Co3Cu2Ni in #99 by PET-OMat-S (machine-learned potential) => bulk modulus 170 GPa
HLiSn in #11 by r²SCAN => bulk modulus 24 GPa
HgPb2Se2Te in #8 by r²SCAN => bulk modulus 28 GPa
ClNiO3Sr2 in #129 by GGA-PBEsol => bulk modulus 64 GPa
BaGe2Se4Sr in #10 by GGA-PBEsol => bulk modulus 52 GPa
BrLu3O4 in #123 by r²SCAN (remark: doubtful: the cell is unstable against strain in DFT) => bulk modulus 66 GPa
chalcopyrite CuGaS2 by r²SCAN => bulk modulus 86 GPa [observed: bulk modulus = 96 GPa (gallite, isothermal, static compression)]
LaPb2Ru2Sr in #99 by GGA-PBEsol => bulk modulus 57 GPa